First-principles data

Within HISS, an O vacancy with 2 N in place of 2 O beside it near the interface of Al2SiO5 on GaN(0001) (0.8 Å into the amorphous Al2SiO5 from interface 1, the Ga face, (0001), of GaN against Al2SiO5) (remark: one site in one model; shallow levels aren't counted; involves a charge at which two N have bonded as N2 or its anion; the defect moves or rebonds away from this site; includes a wider rearrangement of the stack; its depth differs with its charge) is found to have a stable charge state at the VBM of GaN of 4 e and a stable charge state for the Fermi level at the GaN conduction band minimum of -2 e.